{"compound": "LaLuN2", "space_group": "R-3m", "method": "r2SCAN", "computed bandgap energy [eV]": 0.40}
{"compound": "orthorhombic platinum silicide (Pt3Si)", "space_group": "Pnma", "method": "PBE", "magnetic moment [μB per atom]": 0.00}
{"compound": "rhombohedral lithium copper arsenide (Li3Cu2As2)", "space_group": "R-3m", "method": "r2SCAN", "cell volume per atom [Å³/atom]": 15.4}
{"compound": "CuPN2", "space_group": "I-42d", "method": "r2SCAN", "crystallographic density Dx [g/cc]": 5.32, "E_hull (compound itself excluded from the hull) [meV atom⁻¹]": 16, "cohesive energy of the solid [eV/atom]": 4.48}
{"compound": "orthorhombic lithium magnesium vanadium oxide (LiMgVO4)", "space_group": "Cmcm", "method": "r2SCAN+rVV10", "shear modulus [GPa]": 62, "E-modulus [GPa]": 155}
{"compound": "Ti2CuSb3", "space_group": "P-4m2", "method": "PBE", "heat of formation [eV/atom]": -0.30}
{"compound": "cubic nickel technetium chloride (NiTcCl6)", "space_group": "Fm-3m", "method": "r2SCAN+rVV10", "crystallographic density Dx [g/cc]": 2.89, "E_hull (compound itself excluded from the hull) [meV atom⁻¹]": 272, "cohesive energy of the solid [eV/atom]": 3.23}
{"compound": "trigonal sodium lithium bismuth sulfide (Na5Li4Bi5S12)", "space_group": "P3m1", "method": "r2SCAN+rVV10", "heat of formation [eV/atom]": -0.99}
{"compound": "tetragonal Zr5Al3 intermetallic", "space_group": "I4/mmm", "method": "r2SCAN", "crystallographic density Dx [g/cc]": 5.55, "E_hull (compound itself excluded from the hull) [meV atom⁻¹]": 55, "cohesive energy of the solid [eV/atom]": 5.30, "total DOS at the Fermi energy [per eV per atom]": 0.78, "observed": "Zr5Al3 (phase not stated): density 5.392 g/cm³ (X-ray density)"}
{"compound": "Rb2CdAu4Te4", "space_group": "C222", "method": "r2SCAN+rVV10", "crystallographic density Dx [g/cc]": 7.23, "cohesive energy of the solid [eV/atom]": 3.01}
{"compound": "cubic ClNaO4", "space_group": "F-43m", "method": "HSE06", "computed smallest direct band-gap energy Eg,dir [eV]": 7.18}
{"compound": "cubic FeCuAl2 intermetallic", "space_group": "Fm-3m", "system": "spin-restricted", "method": "r2SCAN", "heat of formation [eV/atom]": -0.12}
{"compound": "monoclinic radium nitride (RaN2)", "space_group": "C2/c", "method": "r2SCAN", "crystallographic density Dx [g/cc]": 6.97, "cohesive energy of the solid [eV/atom]": 4.19, "total DOS at the Fermi energy [per eV per atom]": 0.531}
{"compound": "PrFe4B4", "space_group": "P42/n", "method": "PBE", "crystallographic density Dx [g/cc]": 7.09, "E_hull (compound itself excluded from the hull) [meV atom⁻¹]": -47, "total DOS at the Fermi energy [per eV per atom]": 0.76}
{"compound": "cubic Br6GeRb2", "space_group": "Fm-3m", "method": "HSE06", "computed smallest direct band-gap energy Eg,dir [eV]": 1.60}
{"compound": "Zn3FeTe4", "space_group": "P-43m", "method": "PBE", "magnetic moment [μB per atom]": 0.00}